DD-PBE0 on HSE06 geometries gives a complex of a substitutional chlorine impurity at the oxygen site and a substitutional zirconium impurity at the aluminum site in alpha-Al2O3 [R-3c, rhombohedral] (q = 0, S = 1, approximate C1 symmetry) (remark: the ground state is unsure) a summed spin population Σρ(Al) of 0.10 electrons, a summed spin population Σρ(Cl) of 0.12 electrons, a summed spin population Σρ(O) of 0.48 electrons and a summed spin population Σρ(Zr) of 1.29 electrons.
PBEsol on HSE06 geometries predicts that a substitutional beryllium impurity at the aluminum site in wurtzite AlN (spin-1/2 defect with charge 0 in a roughly C_3v configuration) has a summed spin population Σρ(Al) of 0.02 electrons, a summed spin population Σρ(Be) of 0.01 electrons and a summed spin population Σρ(N) of 0.97 electrons.